Within r2SCAN with HSE06 band edges, interstitial O in rutile MgF2 (P42/mnm) (with the pure elements as reservoirs) (remark: a lower state may be missing; not checked against measurements) is found to have a formation energy with Fermi level in mid gap of 3.58 eV and a most stable charge with Fermi level in mid gap of -1 e.